Computed values

## Hf2Mn3Si (P63/mmc)
DFT-r2SCAN results
D_calc: 10.11 g/cc
energy above the lowest-energy combination of other phases: 49 meV atom⁻¹
cohesive energy E_c: 4.92 eV/atom
density of states at the Fermi energy: 0.66 per eV per atom